Calculated properties

| compound | case | functional | remark | cluster binding energy per atom vs. separated adatoms on the surface (positive = bound) [eV] | energy required to detach a single atom from the cluster onto the bare surface as an isolated adatom [eV] | excess energy per atom relative to the bulk metal [eV] | mean adsorption energy per atom relative to free atoms (positive = exothermic) [eV] |
|---|---|---|---|---|---|---|---|
| a 2-atom Al cluster on monolayer h-BN | lowest form found, unreacted with the surface | r2SCAN+rVV10 | this method missed its lab check | 0.78 | 1.56 | 2.66 | 1.08 |